First-principles data

## LuCuO2 in R-3m, rhombohedral
PBEsol results
elastic constant C33: 320.9 GPa
elastic constant C44: 14.66 GPa
Poisson's ratio (Hill average): 0.371

## Ba2Sr7 in P-3m1, trigonal
PBEsol results
elastic constant C33: 30.08 GPa
elastic constant C44: 5.94 GPa
Poisson's ratio (Hill average): 0.263
longitudinal speed of sound in a polycrystal: 2.577 km/s
transverse speed of sound in a polycrystal: 1.461 km/s
elastic Debye temperature: 129.0 K